Q: What does r2SCAN meta-GGA give for a (110) slab of ordered Hf$_{0.5}$Zr$_{2.5}$In$_{2}$ (P4/mmm, tetragonal) (d$_{slab}$ = 6.6 Å)?
A: The work function is 3.88 eV.

Task: estimate the r2SCAN+rVV10 result for a (10$\bar{1}$1) slab of Co$_{6}$W$_{7}$ (R$\bar{3}$m, rhombohedral) (d$_{slab}$ = 8.1 Å).
Answer: work function 4.72 eV